DFT results

Within PBEsol+D3(BJ), BiAl₅As₂Se₃ (space group Pmm2) is found to have an enthalpy of mixing ΔH_mix from the Pmm2 end members Al₅As₃Se₃ and Al₅Bi₃Se₃ of 12.76 meV atom⁻¹.